Calculated properties

InCu<sub>5</sub>Au<sub>6</sub>, (001)-oriented film, slab thickness ca. 13 Å, Miller indices {110} in the underlying cubic lattice, Pt substitution at the outermost Au positions by DFT (r2SCAN) → electron work function 5.08 eV
tetragonal Cu<sub>2</sub>PtCo (I-4m2), (100)-oriented surface, thickness t = 7.4 Å by DFT-PBEsol → surface energy σ 2.09 J m⁻²
monoclinic ZnY<sub>2</sub>GeN<sub>4</sub> (Pm), C<sub>N</sub> center (next to 2 Ge), sublattice concentration 1/16 by DFT (r2SCAN) → total spin moment per cell 1 Bohr magnetons, highest spin magnetic moment among all atomic sites 0.539 Bohr magnetons
orthorhombic NiTa<sub>5</sub>ZrGe<sub>2</sub> (Amm2) by DFT (r2SCAN) → enthalpy of formation -0.33 eV/atom
Sc4SnGeS2 (P2/m) by DFT-PBEsol → volume per atom 19.4 Å3/atom
Mg2C3 (Pnnm), (100) surface, 15.8 Å film by DFT-PBEsol → electron affinity χ 3.47 eV
RbK2I3 (P-3m1), neutral I vacancy (next to 3 K and 3 Rb), 24-atom cell by DFT (r2SCAN) → average outward displacement of the defect's nearest neighbors -0.035 Å, largest atomic shift in the host crystal 0.051 Å
In<sub>8</sub>Se, (100)-oriented film, thickness ≈ 11 Å by hybrid DFT (HSE06) → electron work function 3.89 eV